{"formula": "MnFeSi2", "sg": "P2_1", "xc": "DFT-PBEsol", "electronic density of states near the Fermi level (within about 0.2 eV) [states/eV per atom]": 0.762, "DOS spin polarization near E_F [%]": -32.20, "maximum site-projected spin moment [μ_B]": 0.632}